First-principles data

GaAs, As-site Cl, q = +2 / PBEsol / interatomic separation r(Cl-Ga) for the 4 Ga atoms closest to Cl: 2.71 Å / Cl–Ga bond-stretching force constant (4 nearest Ga neighbours): -0.4 eV/Å²
zinc-blende GaP in F-43m, Cl on P's site, charge +2 / HSE06 / interatomic separation r(Cl-Ga) for the 4 Ga atoms closest to Cl: 2.66 Å / Cl–Ga bond-stretching force constant (4 nearest Ga neighbours): -0.4 eV/Å²